[HSE06 hybrid DFT] TaSbO5 in Cc: volume = 11.8 Å³/atom
[r2SCAN meta-GGA] Al2CdSiP4 in I-42m: net moment = 0.00 μB/atom
[r2SCAN meta-GGA] Pt8Pd2As3Se5 in P1, (101) slab: surface energy = 0.90 J/m2
[r2SCAN+rVV10] CuCd2InS4 in I-4, (110) surface (remark: perhaps lowered by a distortion): surface energy = 0.99 J/m2